| Crystal | Space group | Theory | Result |
|---|---|---|---|
| TaOsP | Pnma | DFT-r2SCAN | compression modulus 303 GPa |
| CrRu₃B₈ | Pmm2 | DFT-PBEsol | shear modulus 208 GPa; elastic modulus (E) 508 GPa |